DFT results

- AgSbS₃ (space group Cmcm): r2SCAN meta-GGA ΔEf -0.1 eV/atom
- LaIr2Al2 (space group I4/mmm): WC N(E) within ~0.2 eV of EF 0.514 states/eV per atom